Computed values

formula  case  functional  remark  gas-phase ΔEel part of the activation Gibbs energy at 25 °C [kJ/mol]  contribution of implicit solvation to the free energy of activation at 25 °C [kJ/mol]  zero-point correction to the Gibbs free energy barrier at 25 °C [kJ/mol]  thermal enthalpy term ΔH‡_therm of the Gibbs energy of activation at 25 °C [kJ/mol]  −TΔS‡ at 25 °C [kJ/mol]
the aqueous oxidation of the Si-Si bond of SiH2(SiH3)-SiH3 (a cluster model of silicon) by Br2  3 further explicit waters, etchant at 1 mol/L, one-step oxidation  ωB97M-V/SMD//B3LYP-D4  this method missed its lab check; a lower path may exist  42.1  0.0  1.0  3.1  42.7